First-principles data

Within r2SCAN, SrLaInO4 (space group Pca21) is found to have a ⟨q_Bader⟩(Sr) of 1.59 e, a ⟨q_Bader⟩(La) of 2.10 e, a ⟨q_Bader⟩(In) of 1.91 e and a ⟨q_Bader⟩(O) of -1.40 e.
Within r2SCAN, Pd14PtTe (space group Amm2) is found to have a ⟨q_Bader⟩(Pd) of -0.02 e, a ⟨q_Bader⟩(Pt) of -0.32 e and a ⟨q_Bader⟩(Te) of 0.57 e.
CaCu10Sr (space group Pmmm) was studied in r2SCAN, where its ⟨q_Bader⟩(Sr) equals 1.34 e, its ⟨q_Bader⟩(Ca) equals 1.40 e and its ⟨q_Bader⟩(Cu) equals -0.27 e.
CuTe3TlU (space group Cmcm) was studied in r2SCAN+rVV10, where its ⟨q_Bader⟩(Tl) equals 0.53 e, its ⟨q_Bader⟩(Cu) equals 0.14 e, its ⟨q_Bader⟩(U) equals 1.74 e and its ⟨q_Bader⟩(Te) equals -0.80 e.
H8Li2Mg3 (space group Cmce) was studied in r2SCAN, where its ⟨q_Bader⟩(Li) equals 0.89 e, its ⟨q_Bader⟩(Mg) equals 1.67 e and its ⟨q_Bader⟩(H) equals -0.85 e.
C16H12N4O4Zn (space group C2/c) was studied in r2SCAN+rVV10, where its ⟨q_Bader⟩(Zn) equals 1.32 e, its ⟨q_Bader⟩(C) equals 0.48 e, its ⟨q_Bader⟩(O) equals -1.26 e, its ⟨q_Bader⟩(N) equals -1.35 e and its ⟨q_Bader⟩(H) equals 0.13 e.
Sr2MgPt3Sb4 (space group P-4m2) was studied in r2SCAN, where its ⟨q_Bader⟩(Sr) equals 1.45 e, its ⟨q_Bader⟩(Mg) equals 1.57 e, its ⟨q_Bader⟩(Pt) equals -1.20 e and its ⟨q_Bader⟩(Sb) equals -0.22 e.
ScTi2Mo (space group P4/mmm) was studied in r2SCAN, where its ⟨q_Bader⟩(Sc) equals 1.05 e, its ⟨q_Bader⟩(Ti) equals 0.36 e and its ⟨q_Bader⟩(Mo) equals -1.77 e.